the reaction Mo(N(CH3)2)4* → Mo(N(CH3)2)3* + N(CH3)2* on Si-terminated tetragonal MoSi2(112) precovered with 3.6 N(CH3)2 per nm² (1.65 nm² cell) was studied in r2SCAN+rVV10//rev-vdW-DF2 (remark: the same calculation in rev-vdW-DF2 missed its lab check on clean surfaces' barriers; DFT didn't follow the whole path), where its ETS − EIS, with the adsorbed reactant as initial state equals 1.75 eV and its saddle-point energy with respect to the gaseous reactant equals 0.94 eV.
the gas-phase reaction Al(CH3CH(CH2)CH3)Br2 → AlHBr2 + CH3C(CH2)CH3 was studied in ωB97M-V//PBE0-D3(BJ) in PySCF (remark: this method missed its lab check on main-group barriers; the saddle lies below the separated products), where its ΔH‡_298 (single step) equals 114.3 kJ mol⁻¹.
SiCl2 on δ-Ni2Si(100), Ni-terminated, in the b < a < c axis setting was studied in rev-vdW-DF2 (remark: this method missed its lab check on binding energies), where its harmonic free energy of adsorption at 10 Pa and 200 °C equals -1.38 eV, its harmonic free energy of adsorption at 10 Pa and 300 °C equals -1.12 eV and its harmonic free energy of adsorption at 10 Pa and 400 °C equals -0.86 eV.
Within r2SCAN+rVV10, the reaction SiH2Cl2(g) → SiHCl2* + H* (dissociative adsorption) at two neighbouring rebonded atoms at a step's foot (bare Si and bare Si) on clean silicon (001) 2×1 surface with SB steps of the rebonded type (4.73 nm² cell) (remark: the steps were kept buckled, though a level form with spins is lower in some methods) is found to have a R(Si-Si) in the transition-state geometry, new bond of 3.04 angstrom, a TS distance between the H and Si atoms that become bonded of 1.95 angstrom, a TS bond length of the Si–H bond that is cleaved of 1.56 angstrom and a lower bound on the imaginary frequency of the transition state of 56 1/cm.
a 4-layer stack of WSe2 in AbA BaB AcA CaC stacking (sites lettered from the bottom, anions in capitals) was studied in optB86b-vdW (remark: not checked against measurements), where its cell parameter a (kept at the isolated-layer value) equals 3.297 angstrom, its Eb per interface equals 25.20 meV/Å^2, its change in electrostatic potential from the bottom vacuum to the top vacuum equals -50.6 mV and its 2D sheet polarization normal to the plane (positive toward the top) equals -0.448 pC/m.
C2H2 adsorbed on Al/Ir-terminated IrAl(110) was studied in rev-vdW-DF2 (remark: this method missed its lab check on binding energies), where its harmonic free energy of adsorption at 10 Pa and 200 °C equals -1.47 eV, its harmonic free energy of adsorption at 10 Pa and 300 °C equals -1.21 eV and its harmonic free energy of adsorption at 10 Pa and 400 °C equals -0.95 eV.
Within RPBE ΔSCF on r2SCAN+rVV10 geometries, a surface W atom (bonded to 10 W, and to B of the adsorbate; level with the adsorbate-free surface's top heavy atom; one of 3 alike) beside reacted BCl3 (split into BCl (on W) and 2 × Cl (on W)) on clean W(110) surface (coverage 0.88 per nm²) (remark: its lab check passed, but had no case like this; other products may be lower) is found to have a W 4f7/2 binding energy (referenced to the Fermi level, calibrated to one measured line) of 31.04 eV and a W 4f7/2 binding energy shift relative to the substrate peak of -0.35 eV.
Within transition-state theory with Eckart tunneling on ωB97M-V//ωB97X-D3(BJ), the gas-phase protolysis MoF6 + (CH3)2NNH2 → Mo(CH3N(CH3)NH)F5 + HF (remark: this method missed its lab check on rates) is found to have a log10 per-collision reaction probability (HPL, 100 °C) of -10.5, a log10 per-collision reaction probability (HPL, 200 °C) of -9.6, a log10 per-collision reaction probability (HPL, 300 °C) of -9.0 and a log10 per-collision reaction probability (HPL, 400 °C) of -8.6.
Within rev-vdW-DF2 on r2SCAN+rVV10 geometries, the reaction Si-Si + HF → Si-F + H-Si of one molecule with one Si-Si bond in silicon (amorphous, hydrogenated, 10 at.% H, cell formula H12Si108) (at one 2.36 Å bond picked as typical, with the attacked Si bonded to 4 Si, and the leaving Si to 4 Si at angles of 88°, 102° and 111° to the bond) (remark: not checked against measurements; a learned potential made the glass; some cells of the glass have a lower form) is found to have an initial-state energy (molecule next to the bond) referenced to the free gas and the bare glass of 0.62 eV.
Within transition-state theory on r2SCAN+rVV10, a single Ir adatom at a B-type step on Ir(111) with Si in every other edge site (remark: this method missed its lab check on barriers; the adatom is metastable, as it's lower once it enters or rearranges the surface; the program warned about an electronic state; the added element's arrangement is assumed) is found to have a single-path rate of adatom descent at the step via the hopping mechanism at 25 °C of 76 s⁻¹, a single-path rate of adatom descent at the step via the hopping mechanism at 100 °C of 9600 s⁻¹, a single-path rate of adatom descent at the step via the hopping mechanism at 250 °C of 2.4e+06 s⁻¹ and a single-path rate of adatom descent at the step via the hopping mechanism at 400 °C of 5.2e+07 s⁻¹.
MeNH2 adsorbed on α-cristobalite SiO2(101) with 2.4 OSiMe3 and 2.4 OH per nm² (coverage 0.61 per nm², intact) was studied in r2SCAN+rVV10 (remark: distant slab atoms move, so it may depend on the cell's size; one of several forms of this termination), where its substrate deformation energy E_def,sub equals 0.31 eV, its adsorbate contribution to the deformation energy equals 0.01 eV, its interaction energy of the deformed adsorbate and surface equals -1.14 eV and its nonlocal dispersion contribution to the adsorption energy equals -0.22 eV.
Within r²SCAN, an O vacancy in a stack of amorphous HfO2 sandwiched between W(110) electrodes, with an excess of 6.2 O per nm² (1.4 Å from the electrode's outer plane at interface 2, at a site bonded to 1 Hf + 3 W, 8.8×10¹³ per cm²) (remark: one site in one model; only its sign was checked against measurements) is found to have a ΔΦe, positive for increasing effective work function of 0.10 eV.
Within r2SCAN + transition-state theory, an O vacancy in amorphous In-Ga oxide (In:Ga = 1:5) (180-atom sample no. 4) (remark: a learned potential made the glass; not checked against measurements; corrected for the glass's own relaxation) is found to have a log10 D_eff [cm²/s] (T = 100 °C, EF = CBM, trapping at q = 0) of -16.3, a log10 D_eff [cm²/s] (T = 200 °C, EF = CBM, trapping at q = 0) of -13.0, a log10 D_eff [cm²/s] (T = 300 °C, EF = CBM, trapping at q = 0) of -10.9 and a log10 D_eff [cm²/s] (T = 400 °C, EF = CBM, trapping at q = 0) of -9.4.
Within r²SCAN, the shifted antiphase boundary (APB) on the (110) plane of BP (space group F-43m) (remark: not checked against measurements) is found to have a fault energy per unit area of 1844 mJ/m².
CO adsorbed on Ni(111) (0.85 nm² cell) was studied in rev-vdW-DF2 (remark: not checked against measurements; lies above a mixture of thinner and denser layers in rev-vdW-DF2), where its integral adsorption energy per adsorbate at 10.6 nm⁻² (negative if bound) equals -1.85 eV.
Within one-shot HSE06 on r2SCAN+rVV10 orbitals and geometries, a free-standing (001) slab of monoclinic (P21/c) ZrO2 with 8 cation layers (with 2 H2O taken up on each face per 27 Å² cell) (remark: not checked against measurements; sensitive to the arrangement of H; the k-mesh can miss a band edge) is found to have an electron affinity from the bulk CBM, averaged over both surfaces of 1.81 eV.
Within harmonic transition-state theory on rev-vdW-DF2, the surface reaction CH3C(O)NCH2(ads) + O(ads) → CH3C(O)NCH(ads) + OH(ads) on Rh(111) (remark: this method missed its lab check on barriers) is found to have a log10 of the forward rate constant in s⁻¹ at 200 °C, per site at unit coverages of -1.2, a log10 of the forward rate constant in s⁻¹ at 300 °C, per site at unit coverages of 1.4, a log10 of the forward rate constant in s⁻¹ at 400 °C, per site at unit coverages of 3.2 and a common logarithm of the rate constant of the back reaction in s⁻¹ per site, at 300 °C and unit coverages of 3.8.
An O atom (bonded to 2 In, 1 Ga and 1 Zn; to 1 In, 1 Ga and 1 Zn without the defect; 3.41 Å from the defect) at an O vacancy (charge 0; the missing O was bonded to 2 Ga and 1 Zn; nearest metals Zn at 1.4 Å, Ga at 1.7 Å, Ga at 2.8 Å, Ga at 3.6 Å and In at 3.7 Å) in reduced-density amorphous InGaZnO4 (ρ = 5.24 g cm⁻³) was studied in LAK on r2SCAN geometries (remark: such values missed their lab check; a learned potential made the glass), where its ¹⁷O NMR quadrupolar coupling parameter C_Q equals 1.71 MHz.
A Cl atom (bonded to In, and to Al of the surface; one of 2 alike) of intact adsorbed InCl3 on clean NiAl(110) slab (coverage 1.08 per nm²) was studied in PBEsol ΔSCF on r2SCAN+rVV10 geometries (remark: not checked against measurements), where its Cl 2p3/2 binding energy shift relative to Cl bonded to In in gas-phase InCl3 (work function of the adsorbate-free surface added) equals -2.81 eV.
Within r2SCAN with a full core hole, an O atom (of a hydroxyl; neighbours In at 2.27 Å (which has 6 O), In at 2.28 Å (6 O), In at 2.62 Å (6 O); H at 0.972 Å; 0.97 Å from the defect) at interstitial H (charge +1; as a hydroxyl; nearest metals In at 2.6 Å, In at 2.6 Å, In at 3.0 Å, Ga at 3.2 Å and In at 3.8 Å) in amorphous indium gallium zinc oxide with an atomic ratio of In:Ga:Zn = 3:1:1 (remark: such values missed their lab check; a learned potential made the glass) is found to have a shift in the O K-edge absorption threshold with respect to the same atom without the defect of 1.82 eV and a defect-induced shift of the same atom's O K-edge absorption centroid of 0.72 eV.
Within r2SCAN+rVV10, an O dangling bond (backed by three Hf) near the interface of amorphous HfO2 on monolayer WS2 (1.5 Å into the amorphous HfO2 from interface 2, Fermi level at the VBM of monolayer WS2, against H2 molecules) (remark: one site in one model; not checked against measurements) is found to have a defect formation energy from the H-passivated site, charge state 0 of 2.49 eV and a defect formation energy from the H-passivated site, charge state -1 of 2.23 eV.
the transition state in the aqueous cleavage of the Si-O bond of Si(CH3)3-OSi(OH)3 (a cluster model of a silylated oxide or low-k film) by water (helped by NH4⁺) (3 further explicit waters, etchant at 1 mol/L, direct path with no adduct; at this point: Si-O forms, Si-O breaks and 2 H transfers) was studied in ωB97M-V/SMD//B3LYP-D4, where its Si–O(leaving group) Wiberg bond index equals 0.17, its central Si atomic charge (IAO) equals 1.51 e, its IAO charge on the leaving O equals -0.92 e and its Wiberg index of the developing Si···O bond equals 0.44.
an additional O atom in a-Ru37Ta37N26 (mean over cells, no tunneling) was studied in RPBE + harmonic transition-state theory on rescaled r2SCAN geometries and vibrations (remark: not checked against measurements; an unconverged hop may be higher; for H in metallic glasses such barriers are mostly above the measured ones; a learned potential made the glass; may be off by several orders of magnitude), where its base-10 logarithm of the diffusivity in m²/s at 25 °C equals -45.1, its base-10 logarithm of the diffusivity in m²/s at 100 °C equals -37.4 and its base-10 logarithm of the diffusivity in m²/s at 400 °C equals -23.7.
Within harmonic transition-state theory on rev-vdW-DF2, the reaction C2H5* → CH3CH* + H* on Si-terminated tetragonal WSi2(112) (remark: this method missed its lab check on barriers; the surface itself rearranges; the barrier may be too low, as DFT didn't follow the whole path) is found to have a common logarithm of the rate constant of the back reaction in s⁻¹ per site, at 300 °C and unit coverages of 3.3.
SiCl2I2 adsorbed on Si-terminated ZrSi2(021) (axes c < a < b) was studied in detailed balance with unit sticking on rev-vdW-DF2 (remark: this method missed its lab check on binding energies), where its log10 of the desorption rate constant in s⁻¹ at 200 °C equals 8.7, its log10 of the desorption rate constant in s⁻¹ at 300 °C equals 9.9 and its log10 of the desorption rate constant in s⁻¹ at 400 °C equals 10.8.
Within transition-state theory on rev-vdW-DF2//r2SCAN+rVV10, the reaction O-H* + Ru(EtCp)2 → O-Ru(EtCp)* + EtCpH (Ru(EtCp)2 = bis(ethylcyclopentadienyl)ruthenium) at a full inhibitor layer of butylphosphonic acid (bound by BuPO3H2 + OH* → PC4H10O3* + H2O; 1.4 per nm²), less one molecule per cell, on amorphous WO3 with 4.1 OH/nm² (model of the native oxide on W) (1.46 nm² cell, gas at 10 Pa) (remark: not checked against measurements; from a constrained structure, not a true saddle; one patch of a glass that a learned potential made; with estimated vibrations) is found to have an Arrhenius activation energy referenced to the adsorbed state at 250 °C of 1.13 eV, a log10(k/s⁻¹) from the adsorbed state at 250 °C of 2.3, a log10 of the reverse rate constant in s⁻¹ at 250 °C of 12.2 and a log10 of the reaction probability at 250 °C of -5.8.
Within r2SCAN+rVV10, a freestanding 10-cation-layer (010) slab cleaved from bulk C2/m β-Ga2O3 (indexed on a 12.2 × 3.0 × 5.8 Å cell, with 2 × (O replaced by 2 F) on each face per 69 Å² cell) (remark: not checked against measurements) is found to have a ⟨M–F⟩ bond length of 2-coordinated F at the lower-vacuum-level termination of 1.98 angstrom, a Bader charge averaged over F sites bound to 2 cations on the face of lower vacuum level of -0.75 e, a ⟨M–O⟩ bond length of 2-coordinated O at the lower-vacuum-level termination of 1.80 angstrom, a Bader charge averaged over O sites bound to 2 cations on the face of lower vacuum level of -1.20 e, a ⟨M–O⟩ bond length of 3-coordinated O at the lower-vacuum-level termination of 1.96 angstrom and a Bader charge averaged over O sites bound to 3 cations on the face of lower vacuum level of -1.25 e.
Si–N bond cleavage by aqueous HF2⁻ in the silicon nitride cluster model Si(NHSiH3)2(NH2)-NH2 (3 further explicit waters, etchant at 1 mol/L, an alternative to the lowest path found, associative path) was studied in LC-ωPBE-D3(BJ)/SMD//B3LYP-D4 (remark: this method missed its lab check; ωB97M-V's Si-N barriers are far below those from measured etch rates), where its maximum Gibbs energy rise from the reactants or any minimum to a later transition state at 25 °C equals 37.1 kJ mol⁻¹.
the SiH3Cl_ads → SiH3_ads + Cl_ads step on the Ru/Si-terminated surface of CsCl-type RuSi(110) was studied in optB88-vdW//rev-vdW-DF2 (remark: not checked against measurements), where its energy of reaction with all species adsorbed separately equals 0.29 eV.
Within r2SCAN with a full core hole, an O atom (neighbours In at 2.09 Å (which has 4 O), Zn at 2.22 Å (5 O), In at 2.22 Å (5 O), In at 2.28 Å (6 O)) in amorphous indium gallium zinc oxide with an atomic ratio of In:Ga:Zn = 4:1:1 (defect-free, quenched sample 4, 1 eV broadening, energy scale calibrated to ZnO's measured peak) (remark: such values missed their lab check; a learned potential made the glass) is found to have an O K-edge absorption threshold (taken at a cross-section of 0.25 Mb) of 531.66 eV, a center of mass of the O K-edge XAS spectrum between 528 and 548 eV of 537.75 eV, an O K-edge XAS peak position (1st of 2 peaks) of 533.8 eV and an E_peak (O K-edge XAS, 2nd of 2 peaks) of 545.7 eV.
Within B2GP-PLYP-D3(BJ)//ωB97X-D3(BJ), the gas-phase dissociative ionization e⁻ + SnMe3(OMe) → SnMe2(OMe)⁺ + CH3 + 2 e⁻ (remark: not checked against measurements) is found to have a thermochemical reaction threshold ΔE(0 K) of 9.34 eV.
Within r2SCAN + defect scattering theory, a silicon-on-hafnium antisite in HfSi2 (space group Cmcm) (remark: not checked against measurements) is found to have a direction-averaged residual resistivity per atomic percent in the dilute limit of 17.9 μΩ cm per at.%, an a-axis residual resistivity per atomic percent in the dilute limit of 12.1 μΩ cm per at.%, a Δρ0,b/c in the dilute limit of 31.2 μΩ cm per at.% and an out-of-plane (c-axis) residual resistivity per at.%, dilute limit of 10.5 μΩ cm per at.%.